Calculated properties

compound; space group; functional; result
Pb2FeCl2F4; I4/mmm; r2SCAN meta-GGA; volume per atom 18.4 A^3/atom
NaRe2ON3; Pm; r2SCAN meta-GGA; bulk modulus K 134 GPa